Calculated properties

r²SCAN+D4 run on HfPtSe₂S₂ (space group #166) finished: strongest Raman line above 50 cm⁻¹ = 180 cm⁻¹, scattering efficiency of the strongest Raman line above 50 cm⁻¹ = 8418.0 10⁻⁹ per cm and steradian, scattering efficiency of all the Raman lines above 50 cm⁻¹, longitudinal ones aside = 12849.6 10⁻⁹ per cm and steradian, share of the strongest Raman line in the spectrum's area = 66 %, highest vibration at Γ, without the longitudinal shift = 323 cm⁻¹
DFT (r2SCAN) run on NiAs-type TiAs finished: energy of formation = -1.05 eV per atom
r²SCAN+rVV10 run on AuTl₄I₃ (space group #229) finished: density = 8.57 g/cm³, cohesive energy = 2.61 eV/atom
r²SCAN+rVV10 run on Ba₄OCl₆ (space group #186) finished: energy of formation = -3.05 eV per atom